SbB3N4 (P-6m2, No. 187), lattice fixed to that of AlB3N4 | GFN1-xTB (tight binding) (remark: doubtful: it relaxed to a cell whose proportions differ from the given one's by over 8%) | N(E) within ~0.2 eV of EF: 0.133 states/eV per atom
NiAuSn8 (C222), +1% biaxial strain in the (001) plane | PBE (remark: doubtful) | E_strained − E_unstrained: 1.733 meV atom⁻¹
Ga3V2As3 (R32, No. 155) | PET-OMat-S (machine-learned potential) | formation enthalpy: -0.01 eV atom⁻¹
MgScPtSi (P63mc, No. 186), -3% uniaxial deformation along [1-100] | revPBE | N(E) within ~0.2 eV of EF: 0.333 states/eV per atom
Ta2NbN3 (Imm2, No. 44), Imm2 configuration, 50% heteroatomic pairs | PET-OMAD-S (machine-learned potential) | arithmetic mean of the Voigt and Reuss shear moduli: 197.8 GPa | Hill Young's modulus EH: 489.4 GPa | ν_VRH: 0.237 | polycrystalline longitudinal sound velocity: 6.666 km s⁻¹ | shear sound speed (polycrystalline): 3.914 km s⁻¹ | Debye temperature from elastic constants: 587.1 K
GeSiO4 (R-3m) | PBE (remark: doubtful) | c lattice constant: 26.76 Å
WCu (P4/nmm, No. 129) | PBEsol | a: 3.177 Å | c lattice constant: 5.495 Å | crystal density: 14.81 g/cc | nearest-neighbor distance averaged over all atoms: 2.570 Å | min. W–1NN distance: 2.624 Å | maximum first-shell bond length around tungsten: 3.177 Å
Mg3H4O5 (P-3m1, No. 164) | HSE06@PBE | calculated direct band gap: 5.671 eV